Calculated properties

- Ni7B3 [P63mc], neutral Ni vacancy (site 3 of 3), 40-atom cell: r²SCAN maximum host-atom displacement Δr<sub>max</sub> 0.186 Å
- MgLaSn [P4/nmm], neutral C interstitial, 24-atom cell: r²SCAN maximum host-atom displacement Δr<sub>max</sub> 0.253 Å
- SrCaMgPSb [Cmc2<sub>1</sub>], neutral Sr monovacancy (V<sub>Sr</sub>), 30-atom cell: r²SCAN maximum host-atom displacement Δr<sub>max</sub> 0.316 Å
- Ba<sub>2</sub>Rh<sub>3</sub>IrSn<sub>4</sub> [P-4m2], neutral interstitial Ir (Ir<sub>i</sub>), 30-atom cell: r²SCAN maximum host-atom displacement Δr<sub>max</sub> 0.453 Å
- Hf6NiSe2 [P31m], neutral Ni interstitial, 27-atom cell: r²SCAN maximum host-atom displacement Δr<sub>max</sub> 0.407 Å
- CaMoSiO5 [C2/c], neutral O vacancy (site 3 of 3), 32-atom cell: GGA-PBEsol maximum host-atom displacement Δr<sub>max</sub> 0.343 Å
- Mg3Al2Se6 [R3], neutral Al interstitial, 33-atom cell: r²SCAN maximum host-atom displacement Δr<sub>max</sub> 2.782 Å
- Hf3Ti2Se9Te [P3m1], neutral H interstitial, 45-atom cell: r2SCAN+D3(BJ) maximum host-atom displacement Δr<sub>max</sub> 0.143 Å
- CaSe2O5 [C2/c], neutral Cu interstitial, 32-atom cell: HSE maximum host-atom displacement Δr<sub>max</sub> 1.260 Å
- TiAl<sub>7</sub> [Fm-3m], neutral O in an interstitial position (O<sub>i</sub>), 32-atom cell: r²SCAN maximum host-atom displacement Δr<sub>max</sub> 0.222 Å
- AuAsO<sub>4</sub> [I-4], neutral interstitial O (O<sub>i</sub>), 48-atom cell: r²SCAN maximum host-atom displacement Δr<sub>max</sub> 0.828 Å
- Bi5S8 [F-43m], neutral Bi interstitial, 26-atom cell: r²SCAN maximum host-atom displacement Δr<sub>max</sub> 2.410 Å